First-principles data

According to r2SCAN, harmonic, ErIrBe4 [F-43m, no. 216] (element: Ir) has a root-mean-square displacement of Ir along one axis at 298 K by r2SCAN of 0.074 Å.